{"formula": "Sc9Cd3O2", "sg": "P-3m1", "case": "(01-11) surface", "xc": "r2SCAN meta-GGA", "work function [eV]": 3.46}
{"formula": "θ-Ni2Si", "case": "(10-12) surface plane, spin-unpolarized", "measured": "Ni2Si (Pnma): work function = 4.94 eV", "xc": "DFT (PBEsol)", "work function [eV]": 5.02}
{"formula": "Hg8Bi", "sg": "P-1", "case": "(11-2) surface", "xc": "r²SCAN+rVV10", "work function [eV]": 4.23}
{"formula": "Zr4NiCu", "sg": "#97", "case": "(111) surface plane, spin-unpolarized", "xc": "r2SCAN meta-GGA", "work function [eV]": 3.64}
{"formula": "ScNi2In2", "sg": "#164", "case": "(01-11) surface plane, spin-unpolarized", "xc": "r²SCAN+rVV10", "work function [eV]": 4.20}
{"formula": "Ba3Sn2", "sg": "#127", "case": "(201) surface plane", "xc": "r²SCAN+rVV10", "work function [eV]": 2.80}
{"formula": "YNi4Ge2", "sg": "#136", "case": "(201) surface plane, spin-unpolarized", "xc": "r2SCAN meta-GGA", "work function [eV]": 4.11}
{"formula": "V3N2", "sg": "#31", "case": "(120) surface plane", "xc": "DFT (PBEsol)", "work function [eV]": 3.62}